Compound, System, Functional, Remark, Shortest bond from adsorbate C to surface Hf [Å], Largest change in C-C bond length on adsorption [Å], Largest change in Ru-C bond length on adsorption [Å]
"RuCp2 adsorbed on fluorinated monoclinic HfO2(001), with 7.6 bridging F per nm²", "coverage 0.95 per nm², intact", r²SCAN+rVV10, "one of several forms of this termination; the surface is metastable, as it has a lower form", 2.81, 0.017, -0.015